Q: What does DFT (PBE) give for a 2D sheet of WSeTe [#186] (3-layer stack) (remark: doubtful)?
A: The conduction band minimum below the vacuum level is 5.01 eV.

Q: What does r²SCAN+D4 give for a 2D sheet of cadmium chloride (CdCl2) [#166] (5-layer stack)?
A: The conduction band minimum below the vacuum level is 4.15 eV.

Q: What does r2SCAN meta-GGA give for CsTlClI (1 1 0) [#99] (17.1 Å thick)?
A: The conduction band minimum below the vacuum level is 1.93 eV.

Q: What does rev-vdW-DF2 give for a 2D sheet of GeBiSbTe4 [#160] (1L) (remark: doubtful)?
A: The conduction band minimum below the vacuum level is 4.99 eV.